Simulation summary

compound  symmetry  system  functional  result
chalcopyrite CuGaTe2  I-42d  Mn substituting for Ga, 1 in 10  DFT-r2SCAN  lattice constant a 6.033 Å; unit-cell edge length c 12.04 Å; average distance from the impurity site to the 4 nearest atoms 2.694 Å; ΔV_atom/V_atom 0.194 %
D022 Ni3W  -  (100) slab, 8.9 Å film  DFT-PBEsol  specific surface energy 3.09 J m-2